Computed values

## 6-layer WS2 stacked AbA BcB CaC BcB AbA BcB from bottom to top, sites labeled bottom to top, uppercase for anions and lowercase for cations
HSE06 on r2SCAN+rVV10 geometries results
remark: not checked against measurements
share of the valence band maximum on layer 6 from the bottom: 2 %
conduction band minimum relative to the vacuum above (at K): -3.850 eV
share of the conduction band minimum on layer 1 from the bottom: 0.00 %
share of the conduction band minimum on layer 2 from the bottom: 0.00 %
share of the conduction band minimum on layer 3 from the bottom: 0.00 %
share of the conduction band minimum on layer 4 from the bottom: 0.00 %